[TASK] oxygen vacancy near the a-Al2O3/a-SiO2 interface, 3.7 Å into the amorphous Al2O3 from interface 1, at a site bonded to 3 Al (remark: one site in one model; includes a wider rearrangement of the stack; not converged with the cell's size; a lower structure may be missing; the same calculation in HSE06 missed its lab check): effective correlation energy U (charge +1) = -1.74 eV
[HSE06] interstitial H near the a-SiO2/a-InGaZnO4 interface (model 2), 3.5 Å into the amorphous InGaZnO4 from interface 2, bonded to 1 O at charge +1, bonded to 1 Ga + 1 In at charge -1 (remark: one site in one model; not converged with the cell's size; a charge may be bound only by the small cell; its depth differs with its charge; this method missed its lab check): effective correlation energy U (charge 0) = -5.92 eV
[HISS] V_O near the interfaces of a HfO2/SiO2 bilayer on Si(001), 4.5 Å into the amorphous HfO2 from interface 2, the first interface of SiO2 with HfO2, at a site bonded to 3 Hf (remark: one site in one model; a nearby site is lower; a lower state of another sort isn't counted; not converged with the cell's size; a lower structure may be missing; the same calculation in HSE06 missed its lab check): effective correlation energy U (charge +1) = -0.57 eV
[HISS] O2 as a molecular interstitial in an amorphous InGaZnO4 model obtained by cooling at 3 K ps⁻¹, at a site beside a void where it rests at charge 0 as a triplet O2 molecule, with O bonded to no metal, and O bonded to no metal (remark: a learned potential made the glass; not checked against measurements, and a related check on crystals missed; one site in one model): effective correlation energy U = -0.40 eV
[HISS] threefold-coordinated N with a dangling bond (bonded to two Si and one Ga) near Si3N4/GaN interfaces on polar GaN faces, 1.1 Å into the amorphous Si3N4 from interface 1, the Ga face, (0001), of GaN against Si3N4 (remark: one site in one model; the same calculation in HSE06 missed its lab check): effective correlation energy U (charge 0) = 0.35 eV
[HISS] SiO2 on Si0.5Ge0.5(001) pseudomorphic to Si, Si dangling bond (backed by two Si and one Ge, a centre of the Pb family) near the interface, 0.9 Å into the Si0.5Ge0.5 from interface 1 (remark: one site in one model; the same calculation in HSE06 failed its lab check on Si and SiC): effective correlation energy U (charge 0) = 0.96 eV
[HSE06] vacant O site near the interface of orthorhombic-phase Hf0.5Zr0.5O2(100) on amorphous SiO2, 5.7 Å into the orthorhombic Hf0.5Zr0.5O2 from interface 2, at a site bonded to 2 Hf + 1 Zr (remark: one site in one model; a nearby site is lower; a lower state of another sort isn't counted; this method missed its lab check): effective correlation energy U (charge 0) = 1.07 eV
[HSE06] a Si vacancy near the interface of SiO2 on Si(001) under 1.5% biaxial compression, 2.1 Å into the Si from interface 1, at a site bonded to 4 Si (remark: one site in one model; this method missed its lab check): effective correlation energy U (charge 0) = 0.26 eV, effective correlation energy U (charge -1) = 0.32 eV